Computed values

Crystal & Space group & Functional & Height above the crystal of the lowest other structure that a search finds, as a learned potential alone relaxes both [meV per atom] \\
\hline
Li3TmCuO4 & P-1 & a learned potential & -49 \\
Ba$_{3}$SnS & Pnma & a learned potential & 44 \\